[DFT (r2SCAN)] NbTaSe2Te2 in P-6m2, No. 187, at 3 GPa: density of electronic states g(E) within roughly 0.2 eV on either side of the Fermi level = 1.006 states/eV per atom
[DFT (PBEsol)] MoReS2Te2, ultrathin sheet: density of electronic states g(E) within roughly 0.2 eV on either side of the Fermi level = 0.484 states/eV per atom
[DFT (PBE)] FeAuNi2 in R-3m, No. 166: density of electronic states g(E) within roughly 0.2 eV on either side of the Fermi level = 0.896 states/eV per atom, mean carrier speed at the Fermi energy = 3.708 10⁵ m/s, spin polarization near E_F = -63.58 %, maximum site-projected spin moment = 2.751 μB
[WC] LiAg2 in Fd-3m, No. 227: density of electronic states g(E) within roughly 0.2 eV on either side of the Fermi level = 0.323 states/eV per atom